With LDA (VWN), we obtain for Nb2C (space group P-3m1) a DOS near EF (about ±0.2 eV) of 0.490 states/eV per atom. Calculations on InFe3O6 (space group R3) with r2SCAN+rVV10 (remark: doubtful: it includes the strain energy of another functional's geometry) yield an E_f of -1.75 eV per atom.